Computed values

Crystal  Symmetry  Case  Method  Surface energy [J/m2]
RaBe2P2  I4/mmm, no. 139  (100)-oriented surface, 11.3 Å thick  PET-MAD-S 1.6 (machine-learned potential)  0.75
PuSb2  Cmce  (110) surface, 6.5 Å film  PET-OMat-S (machine-learned potential)  0.58